Calculated properties

YIn2GeTe4 (P2/m) by r2SCAN+rVV10 => Y-4d N(E_F) per eV per Y atom 0.38, In-5s N(E_F) per eV per In atom 0.48, In-5p N(E_F) per eV per In atom 0.046, Ge-4s N(E_F) per eV per Ge atom 0.058, Ge-4p N(E_F) per eV per Ge atom 0.18, Te-5s N(E_F) per eV per Te atom 0.021
monoclinic Fe3CrV4O16 (#5) by r2SCAN+U => bulk-to-shear modulus ratio 2.71, speed of sound (longitudinal) 7.59 km s⁻¹, sound velocity v_T (shear mode) 3.78 km s⁻¹, mean sound velocity v_m 4.24 km s⁻¹, Debye temperature T_D 551 K, lower limit of lattice thermal conductivity 1.6 W/(m·K)
tetragonal YRhPd2B (#123) by DFT-r2SCAN => Y-4d N(E_F) per eV per Y atom 0.35, Rh-4d N(E_F) per eV per Rh atom 0.70, Pd-4d N(E_F) per eV per Pd atom 0.40, B-2p N(E_F) per eV per B atom 0.75
tetragonal Ta4GeSi (#124) by DFT-r2SCAN => volume 16.4 Å³/atom